MgCu₂SiTe₄ (space group I4̄2m, tetragonal) by r²SCAN+rVV10 -> nearest-neighbour Si–Te distance 2.54 Å, nearest-neighbour Cu–Te distance 2.56 Å, nearest-neighbour Mg–Te distance 2.80 Å
gamma-InSe (space group R3m) by r²SCAN+rVV10 and r²SCAN (remark: signs depend on the cell's orientation) -> d15 4.1 pC/N, d22 -0.1 pC/N, d31 0.3 pC/N, d33 -0.2 pC/N